- free-standing (111) slab of polar orthorhombic (Pca21) ZrO2 with 8 cation layers, polarization along c, 1 F⁻ adsorbed on the positive surface and 1 O replaced by F on the negative surface per 46 Å² cell: r2SCAN+rVV10 (remark: not checked against measurements) average bond length in cation layer 7 from the positive polar surface 2.147 Å, average bond length in cation layer 8 from the positive polar surface 2.120 Å
- free-standing (110) slab of polar orthorhombic (Pca21) Hf0.5Zr0.5O2 with 16 cation layers, P_s along c, interleaved Hf and Zr atomic layers, nothing adsorbed: r2SCAN+rVV10 (remark: not checked against measurements) mean cation–anion bond length in cation layer 7 (numbered from the surface, average of the two faces) 2.140 Å, mean cation–anion bond length in cation layer 8 (numbered from the surface, average of the two faces) 2.140 Å
- free-standing (101) slab of polar orthorhombic (Pca21) HfO2 with 8 cation layers, c as polar axis, both surfaces Cl-substituted, each with 1 × (2 Cl for one O) per 36 Å², P+ and P− faces as cut: r2SCAN+rVV10 (remark: not checked against measurements; the film left that phase as it relaxed, and what it became depends on the search) average bond length in cation layer 7 from the positive polar surface 2.122 Å, average bond length in cation layer 8 from the positive polar surface 2.155 Å
- a free-standing (001) film of 10 cation layers cut from rutile (P42/mnm) TiO2, at -2% biaxial strain, bare: r2SCAN+rVV10 (remark: not checked against measurements) mean cation–anion bond length in cation layer 7 (numbered from the higher-vacuum-level side) 1.925 Å, mean cation–anion bond length in cation layer 8 (numbered from the higher-vacuum-level side) 1.911 Å, mean cation–anion bond length in cation layer 9 (numbered from the higher-vacuum-level side) 1.912 Å, mean cation–anion bond length in cation layer 10 (numbered from the higher-vacuum-level side) 1.814 Å